Calculated properties

## CaBi2S3O [Cm, No. 8]
DFT-HSE06 results
calculated band gap: 1.77 eV

## Fe6CoNi2Si3 [Imm2, No. 44]
DFT-PBEsol results
E_f: -0.37 eV per atom